Calculated properties

gaseous ScMe, name: methylscandium
functional: binary-encounter-Bethe (BEB) theory on Hartree-Fock orbitals with an ωB97M-V threshold
remark: not checked against measurements; its ionization threshold is unsure; spin-contaminated
Maxwellian electron-impact ionization rate coefficient at Te = 2 eV: 2.4e-15 m³/s
Maxwellian electron-impact ionization rate coefficient at Te = 3 eV: 9.2e-15 m³/s
Maxwellian electron-impact ionization rate coefficient at Te = 5 eV: 3.2e-14 m³/s

gaseous TeCl(OiPr), name: chloro(isopropoxo)tellurium
functional: binary-encounter-Bethe (BEB) theory on G0W0 levels//ωB97X-D3(BJ)
remark: not checked against measurements
Maxwellian electron-impact ionization rate coefficient at Te = 2 eV: 7.2e-16 m³/s
Maxwellian electron-impact ionization rate coefficient at Te = 3 eV: 4.9e-15 m³/s
Maxwellian electron-impact ionization rate coefficient at Te = 5 eV: 2.9e-14 m³/s
Maxwellian electron-impact ionization rate coefficient at Te = 10 eV: 1.4e-13 m³/s

gaseous Fe(CO)3(PH3), name: tricarbonyl(phosphine)iron
functional: binary-encounter-Bethe (BEB) theory on G0W0 levels//ωB97X-D3(BJ)
remark: not checked against measurements; a ground state's spin is unsure
Maxwellian electron-impact ionization rate coefficient at Te = 2 eV: 8e-16 m³/s
Maxwellian electron-impact ionization rate coefficient at Te = 3 eV: 4.5e-15 m³/s
Maxwellian electron-impact ionization rate coefficient at Te = 5 eV: 2.4e-14 m³/s
Maxwellian electron-impact ionization rate coefficient at Te = 10 eV: 1.2e-13 m³/s

gaseous Te(OH)(OMe), name: hydroxo(methoxo)tellurium
functional: binary-encounter-Bethe (BEB) theory on G0W0 levels//ωB97X-D3(BJ)
remark: not checked against measurements
Maxwellian electron-impact ionization rate coefficient at Te = 2 eV: 5.9e-16 m³/s
Maxwellian electron-impact ionization rate coefficient at Te = 3 eV: 3.7e-15 m³/s
Maxwellian electron-impact ionization rate coefficient at Te = 5 eV: 2e-14 m³/s
Maxwellian electron-impact ionization rate coefficient at Te = 10 eV: 9e-14 m³/s

gaseous PbI4, name: lead tetraiodide
functional: binary-encounter-Bethe (BEB) theory on G0W0 levels//ωB97X-D3(BJ)
remark: not checked against measurements; too low, as an outer core shell is left out
Maxwellian electron-impact ionization rate coefficient at Te = 2 eV: 1.4e-15 m³/s
Maxwellian electron-impact ionization rate coefficient at Te = 3 eV: 1e-14 m³/s
Maxwellian electron-impact ionization rate coefficient at Te = 5 eV: 5.7e-14 m³/s
Maxwellian electron-impact ionization rate coefficient at Te = 10 eV: 2.4e-13 m³/s

gaseous GeH2Et, name: ethyldihydridogermanium
functional: binary-encounter-Bethe (BEB) theory on G0W0 levels//ωB97X-D3(BJ)
remark: not checked against measurements
Maxwellian electron-impact ionization rate coefficient at Te = 2 eV: 4.5e-16 m³/s
Maxwellian electron-impact ionization rate coefficient at Te = 3 eV: 3.1e-15 m³/s
Maxwellian electron-impact ionization rate coefficient at Te = 5 eV: 1.8e-14 m³/s
Maxwellian electron-impact ionization rate coefficient at Te = 10 eV: 8.4e-14 m³/s

gaseous Pt(allyl)2, name: bis(allyl)platinum
functional: binary-encounter-Bethe (BEB) theory on G0W0 levels//ωB97X-D3(BJ)
remark: not checked against measurements
Maxwellian electron-impact ionization rate coefficient at Te = 2 eV: 1.3e-15 m³/s
Maxwellian electron-impact ionization rate coefficient at Te = 3 eV: 8.2e-15 m³/s
Maxwellian electron-impact ionization rate coefficient at Te = 5 eV: 4.3e-14 m³/s
Maxwellian electron-impact ionization rate coefficient at Te = 10 eV: 1.9e-13 m³/s

gaseous Cu(acac)(PMe3), name: (acetylacetonato)(trimethylphosphine)copper
functional: binary-encounter-Bethe (BEB) theory on Hartree-Fock orbitals with an ωB97M-V threshold
remark: not checked against measurements; its ionization threshold is unsure
Maxwellian electron-impact ionization rate coefficient at Te = 2 eV: 8.5e-16 m³/s
Maxwellian electron-impact ionization rate coefficient at Te = 3 eV: 5.4e-15 m³/s
Maxwellian electron-impact ionization rate coefficient at Te = 5 eV: 3.3e-14 m³/s
Maxwellian electron-impact ionization rate coefficient at Te = 10 eV: 1.7e-13 m³/s

gaseous Ta(OEt), name: ethoxotantalum
functional: binary-encounter-Bethe (BEB) theory on G0W0 levels//ωB97X-D3(BJ)
remark: not checked against measurements
Maxwellian electron-impact ionization rate coefficient at Te = 2 eV: 2.9e-15 m³/s
Maxwellian electron-impact ionization rate coefficient at Te = 3 eV: 1.2e-14 m³/s
Maxwellian electron-impact ionization rate coefficient at Te = 5 eV: 4.4e-14 m³/s
Maxwellian electron-impact ionization rate coefficient at Te = 10 eV: 1.5e-13 m³/s

gaseous WO, name: tungsten monoxide
functional: binary-encounter-Bethe (BEB) theory on G0W0 levels//ωB97X-D3(BJ)
remark: not checked against measurements; a ground state's spin is unsure
Maxwellian electron-impact ionization rate coefficient at Te = 2 eV: 8e-16 m³/s
Maxwellian electron-impact ionization rate coefficient at Te = 3 eV: 4.3e-15 m³/s
Maxwellian electron-impact ionization rate coefficient at Te = 5 eV: 1.9e-14 m³/s
Maxwellian electron-impact ionization rate coefficient at Te = 10 eV: 7.3e-14 m³/s

gaseous SnCl2(NMe3), name: dichloro(trimethylamine)tin
functional: binary-encounter-Bethe (BEB) theory on G0W0 levels//ωB97X-D3(BJ)
remark: not checked against measurements
Maxwellian electron-impact ionization rate coefficient at Te = 2 eV: 7.5e-16 m³/s
Maxwellian electron-impact ionization rate coefficient at Te = 3 eV: 5.7e-15 m³/s
Maxwellian electron-impact ionization rate coefficient at Te = 5 eV: 3.5e-14 m³/s
Maxwellian electron-impact ionization rate coefficient at Te = 10 eV: 1.7e-13 m³/s

gaseous AlCpCl2, name: dichloro(cyclopentadienyl)aluminium
functional: binary-encounter-Bethe (BEB) theory on G0W0 levels//ωB97X-D3(BJ)
remark: not checked against measurements
Maxwellian electron-impact ionization rate coefficient at Te = 2 eV: 5.3e-16 m³/s
Maxwellian electron-impact ionization rate coefficient at Te = 3 eV: 4.5e-15 m³/s
Maxwellian electron-impact ionization rate coefficient at Te = 5 eV: 2.9e-14 m³/s
Maxwellian electron-impact ionization rate coefficient at Te = 10 eV: 1.5e-13 m³/s

gaseous SeH(tBu), name: (tert-butyl)hydridoselenium
functional: binary-encounter-Bethe (BEB) theory on G0W0 levels//ωB97X-D3(BJ)
remark: not checked against measurements
Maxwellian electron-impact ionization rate coefficient at Te = 2 eV: 6e-16 m³/s
Maxwellian electron-impact ionization rate coefficient at Te = 3 eV: 4.2e-15 m³/s
Maxwellian electron-impact ionization rate coefficient at Te = 5 eV: 2.5e-14 m³/s
Maxwellian electron-impact ionization rate coefficient at Te = 10 eV: 1.2e-13 m³/s

gaseous MoH(CO), name: carbonylhydridomolybdenum
functional: binary-encounter-Bethe (BEB) theory on G0W0 levels//ωB97X-D3(BJ)
remark: not checked against measurements
Maxwellian electron-impact ionization rate coefficient at Te = 2 eV: 7.7e-16 m³/s
Maxwellian electron-impact ionization rate coefficient at Te = 3 eV: 4.5e-15 m³/s
Maxwellian electron-impact ionization rate coefficient at Te = 5 eV: 2.2e-14 m³/s
Maxwellian electron-impact ionization rate coefficient at Te = 10 eV: 8.7e-14 m³/s

gaseous SnOCl2, name: dichlorooxotin
functional: binary-encounter-Bethe (BEB) theory on G0W0 levels//ωB97X-D3(BJ)
remark: not checked against measurements
Maxwellian electron-impact ionization rate coefficient at Te = 2 eV: 2.1e-16 m³/s
Maxwellian electron-impact ionization rate coefficient at Te = 3 eV: 2.1e-15 m³/s
Maxwellian electron-impact ionization rate coefficient at Te = 5 eV: 1.5e-14 m³/s
Maxwellian electron-impact ionization rate coefficient at Te = 10 eV: 8.1e-14 m³/s

gaseous Ta(NtBu)H, name: (tert-butylimido)hydridotantalum
functional: binary-encounter-Bethe (BEB) theory on G0W0 levels//ωB97X-D3(BJ)
remark: not checked against measurements; a ground state's spin is unsure; spin-contaminated; lacks the spin-orbit correction
Maxwellian electron-impact ionization rate coefficient at Te = 2 eV: 1.6e-15 m³/s
Maxwellian electron-impact ionization rate coefficient at Te = 3 eV: 8.6e-15 m³/s
Maxwellian electron-impact ionization rate coefficient at Te = 5 eV: 4.1e-14 m³/s
Maxwellian electron-impact ionization rate coefficient at Te = 10 eV: 1.7e-13 m³/s

gaseous InMe2Br, name: bromodimethylindium
functional: binary-encounter-Bethe (BEB) theory on G0W0 levels//ωB97X-D3(BJ)
remark: not checked against measurements
Maxwellian electron-impact ionization rate coefficient at Te = 2 eV: 5.5e-16 m³/s
Maxwellian electron-impact ionization rate coefficient at Te = 3 eV: 4.2e-15 m³/s
Maxwellian electron-impact ionization rate coefficient at Te = 5 eV: 2.5e-14 m³/s
Maxwellian electron-impact ionization rate coefficient at Te = 10 eV: 1.2e-13 m³/s

gaseous BeCl, name: beryllium monochloride
functional: binary-encounter-Bethe (BEB) theory on G0W0 levels//ωB97X-D3(BJ)
remark: not checked against measurements
Maxwellian electron-impact ionization rate coefficient at Te = 2 eV: 2.4e-16 m³/s
Maxwellian electron-impact ionization rate coefficient at Te = 3 eV: 1.7e-15 m³/s
Maxwellian electron-impact ionization rate coefficient at Te = 5 eV: 9.9e-15 m³/s
Maxwellian electron-impact ionization rate coefficient at Te = 10 eV: 4.6e-14 m³/s

gaseous LaPhCl2, name: dichloro(phenyl)lanthanum
functional: binary-encounter-Bethe (BEB) theory on G0W0 levels//ωB97X-D3(BJ)
remark: not checked against measurements
Maxwellian electron-impact ionization rate coefficient at Te = 2 eV: 9.5e-16 m³/s
Maxwellian electron-impact ionization rate coefficient at Te = 3 eV: 7.2e-15 m³/s
Maxwellian electron-impact ionization rate coefficient at Te = 5 eV: 4.3e-14 m³/s
Maxwellian electron-impact ionization rate coefficient at Te = 10 eV: 2e-13 m³/s

gaseous Al(CH2SiMe3)Cl2, name: dichloro(trimethylsilylmethyl)aluminium
functional: binary-encounter-Bethe (BEB) theory on G0W0 levels//ωB97X-D3(BJ)
remark: not checked against measurements
Maxwellian electron-impact ionization rate coefficient at Te = 2 eV: 4.7e-16 m³/s
Maxwellian electron-impact ionization rate coefficient at Te = 3 eV: 4.5e-15 m³/s
Maxwellian electron-impact ionization rate coefficient at Te = 5 eV: 3.3e-14 m³/s
Maxwellian electron-impact ionization rate coefficient at Te = 10 eV: 1.8e-13 m³/s

gaseous AsCl2(OiPr), name: dichloro(isopropoxy)arsine
functional: binary-encounter-Bethe (BEB) theory on Hartree-Fock orbitals with an ωB97M-V threshold
remark: not checked against measurements
Maxwellian electron-impact ionization rate coefficient at Te = 2 eV: 2.4e-16 m³/s
Maxwellian electron-impact ionization rate coefficient at Te = 3 eV: 2.5e-15 m³/s
Maxwellian electron-impact ionization rate coefficient at Te = 5 eV: 1.9e-14 m³/s
Maxwellian electron-impact ionization rate coefficient at Te = 10 eV: 1.1e-13 m³/s

gaseous SbH2(tBu), name: (tert-butyl)dihydridoantimony
functional: binary-encounter-Bethe (BEB) theory on G0W0 levels//ωB97X-D3(BJ)
remark: not checked against measurements
Maxwellian electron-impact ionization rate coefficient at Te = 2 eV: 6.1e-16 m³/s
Maxwellian electron-impact ionization rate coefficient at Te = 3 eV: 4.5e-15 m³/s
Maxwellian electron-impact ionization rate coefficient at Te = 5 eV: 2.7e-14 m³/s
Maxwellian electron-impact ionization rate coefficient at Te = 10 eV: 1.3e-13 m³/s

gaseous SiMe2(OtBu), name: (tert-butoxo)dimethylsilicon
functional: binary-encounter-Bethe (BEB) theory on G0W0 levels//ωB97X-D3(BJ)
remark: not checked against measurements
Maxwellian electron-impact ionization rate coefficient at Te = 2 eV: 7.2e-16 m³/s
Maxwellian electron-impact ionization rate coefficient at Te = 3 eV: 5e-15 m³/s
Maxwellian electron-impact ionization rate coefficient at Te = 5 eV: 3.1e-14 m³/s
Maxwellian electron-impact ionization rate coefficient at Te = 10 eV: 1.6e-13 m³/s

gaseous Ta(NH2)2, name: diamidotantalum
functional: binary-encounter-Bethe (BEB) theory on G0W0 levels//ωB97X-D3(BJ)
remark: not checked against measurements
Maxwellian electron-impact ionization rate coefficient at Te = 2 eV: 2.4e-15 m³/s
Maxwellian electron-impact ionization rate coefficient at Te = 3 eV: 1e-14 m³/s
Maxwellian electron-impact ionization rate coefficient at Te = 5 eV: 3.8e-14 m³/s
Maxwellian electron-impact ionization rate coefficient at Te = 10 eV: 1.3e-13 m³/s